Interstitial Rh in wurtzite GaN (net spin 1 μB at charge 0 and 0 μB at charge -1, in a metastable form at charge 0) was studied in HISS (remark: this method missed its lab check), where its ε(-1/0) − Ev equals 3.04 eV and its Ec − ε(-1/0) equals 1.02 eV.

Interstitial Ti in aluminum antimonide AlSb in F-43m was studied in r2SCAN+rVV10 with HSE06 band edges (remark: a lower state may be missing; spin-orbit coupling matters here, and is left out; less sure for a partly filled d or f shell), where its ε(0/+1) − Ev equals 1.60 eV and its Ec − ε(0/+1) equals 0.16 eV.

Within r2SCAN+rVV10, a vacancy on an inner site of N in free-standing monolayer WSi2N4 (remark: such values missed their lab check) is found to have an ε(-2/-1) − Ev of 2.62 eV, an Ec − ε(-2/-1) of -0.37 eV and an ε(-1/-2) vs. vacuum of -2.60 eV.

Interstitial Pt in C in Fd-3m was studied in HSE06 (remark: a lower state may be missing; spin-orbit coupling matters here, and is left out; less sure for a partly filled d or f shell; the host's gap may be too narrow; not converged with the cell's size; this method missed its lab check), where its ε(+1/+2) − Ev equals 0.52 eV, its Ec − ε(+1/+2) equals 4.77 eV, its ε(0/+1) − Ev equals 1.88 eV, its Ec − ε(0/+1) equals 3.42 eV, its ε(-1/0) − Ev equals 2.93 eV and its Ec − ε(-1/0) equals 2.36 eV.

Interstitial Cu in ceria (CeO2) was studied in DD-RSH-CAM (remark: a lower state may be missing; less sure for a partly filled d or f shell; r2SCAN misplaces the host's 4f levels; this method missed its lab check), where its ε(+1/+2) − Ev equals 2.62 eV and its Ec − ε(+1/+2) equals 2.52 eV.

interstitial Ca in a-SiOₓ with stoichiometry parameter x = 1.5 (mean over cells' lowest sites) was studied in DD-PBE0 on r2SCAN geometries (remark: not checked against measurements; the glass is a bond-switching model), where its ε(+1/+2) − Ev equals 3.05 eV and its ε(0/+1) − Ev equals 3.35 eV.

Within DD-RSH-CAM, an Er-for-B substitution in h-BN in P63/mmc (remark: a charge may not be stable; 4f levels left out) is found to have an ε(+1/+2) − Ev of 0.12 eV and an Ec − ε(+1/+2) of 6.61 eV.

Interstitial Al in 2H-MoTe2 in P63/mmc was studied in r2SCAN+rVV10 with HSE06 band edges + a hydrogenic model with r2SCAN's band mass (remark: a lower state may be missing), where its ε(0/+1) − Ev equals 1.16 eV and its Ec − ε(0/+1) equals 0.03 eV.